{"formula": "SiGe (F-43m) with Zn replacing 3.12% of the Si atoms (7.3×10²⁰ cm⁻³)", "case": "ordered alloy phase, periodic dopants in the neutral charge state, undoped r2SCAN lattice vectors, spin-orbit effects omitted", "xc": "r²SCAN", "remark": "the same calculation in HSE06 missed its lab check; the band is ill-defined at some k-points; the mass is rough, as the band is strongly mixed", "optical effective mass of holes m*_opt [mₑ]": 0.364, "unscreened plasma frequency [eV]": 2.36}